Crystal	System	Method	Remark	Result
Cd/GaN(0001) contact	-	r2SCAN with HSE06 band edges	this method failed its lab check	electron barrier 0.59 eV; hole barrier 2.56 eV
β-Ga2O3/β-Al0.75Ga1.25O3 on β-AlGaO3(010)	-	a dielectric-dependent hybrid + SOC	this method failed a lab check: barrier for holes	hole barrier from the first layer into the second -0.010 eV
Ge/Hg0.5Zn0.5S on GaAs(110)	-	HSE06 + SOC	this method failed a lab check: barrier for electrons	electron barrier from the first layer into the second -0.626 eV
1L-MoTeS/1L-WTeSe	-	r2SCAN+rVV10 with HSE06 band edges	this method failed a lab check: barrier for holes	hole barrier from the lower sheet into the upper 0.769 eV
Fe(110) (Im-3m)/RhF3(10-14) (R-3c)	-	r2SCAN+rVV10	this method failed a lab check: work of separation	work of separation 3.22 J/m²
La2BiO2(101) (I4/mmm) deposited on BaAgSb(10-12) (P63/mmc)	-	r2SCAN+rVV10 with HSE06 band edges	this method failed a lab check: a barrier's change between two metals on one substrate	electron barrier 0.62 eV; hole barrier -0.26 eV
B in place of Ge at the interface of NiGe(001) on Ge(001)	1.03×10¹⁴ per cm²	DFT-HSE06	another sort of site lies lower; the Fermi level reaches a band edge; an idealized interface; the same calculation in r2SCAN failed its lab check	electron barrier 0.72 eV; hole barrier 0.02 eV
crystalline Nb3Ca–a-Al2O3 interface, interfacial oxygen 7 nm⁻²	-	DFT-r2SCAN	a learned potential made the glass; this method failed its lab check	effective work function 3.385 eV
Sn(100) on ZrSiO4(100) (zircon structure)	-	r2SCAN+rVV10	-	spacing 2.17 Å
SeO2(100) (P42/mbc)/Al2O3(11-23) (R-3c)	-	r2SCAN+rVV10	-	work of separation 0.56 J/m²; shortest distance across 1.87 Å; interface dipole -1.58 eV
ZrGeO4(001) (I41/a)/SrSe(100) (Fm-3m)	-	r2SCAN+rVV10 with HSE06 band edges	-	valence offset (film less substrate) -3.14 eV; conduction offset (film less substrate) -0.25 eV
Zn on SiGe(001)	-	DFT-r2SCAN	-	interface energy 0.82 J/m²
Co replacing Ti at the interface between C49-TiSi2(131) and Si(111)	0.65×10¹⁴ atoms/cm²	DFT-r2SCAN	another sort of site lies lower; a nearly equal site gives another shift; an idealized interface; this method failed its lab check	segregation energy (from the interior of C49-TiSi2) -1.52 eV; shift of the electron barrier (doped less clean) -0.04 eV
La2Ni3/4H-SiC(0001) contact	-	DFT-r2SCAN	-	interface energy 0.99 J/m²
K/InAlP2(110) contact	-	DFT-r2SCAN	-	interface energy -0.05 J/m²
La_W at the WSi2(110)/Si(001) interface	1.12×10¹⁴ atoms/cm²	DFT-r2SCAN	another sort of site lies lower; an idealized interface; this method failed its lab check	segregation energy (from the interior of WSi2) -5.84 eV; shift of the electron barrier (doped less clean) -0.19 eV
TiC(100) (Fm-3m)/MoS2(0001) (P63/mmc)	-	r2SCAN+rVV10	this method failed a lab check: work of separation	work of separation 0.51 J/m²
VC(001) (rock salt structure) with a RuAl(110) overlayer	-	r2SCAN+rVV10	-	work of separation 3.27 J/m²; work of adhesion (at most twice the metal's surface energy) 3.27 J/m²; contact angle 78 degrees; spacing 1.91 Å
TaCr2/GaN(000-1) contact	-	DFT-r2SCAN	-	interface energy 1.30 J/m²
Ir(100) (Fm-3m)/YPd3(100) (Pm-3m)	-	r2SCAN+rVV10	-	work of separation 4.20 J/m²; shortest distance across 2.63 Å; contact potential 2.05 eV
CuInS2(101) (I-42d)/CuAlSe2(101) (I-42d), coincidence cell 3	-	DFT-HSE06	this method missed its lab check	valence offset (film less substrate) 0.38 eV; conduction offset (film less substrate) -0.73 eV
AuSn(10-10) (P63/mmc)/BaPdS2(110) (Cmcm)	-	r2SCAN+rVV10	-	shortest distance across 2.80 Å; interface dipole 1.24 eV
Ni3Si on ZnO(10-10)	-	r2SCAN with HSE06 band edges	this method failed its lab check	electron barrier 0.15 eV; hole barrier 2.34 eV
Pb on InGaAs2(110)	-	r2SCAN with HSE06 band edges	this method failed a lab check: a barrier's change between two contacts on one III–V crystal; this method failed a lab check: a barrier's change between two nitrides or other such compounds on Si or Ge	electron barrier 0.18 eV; hole barrier 0.34 eV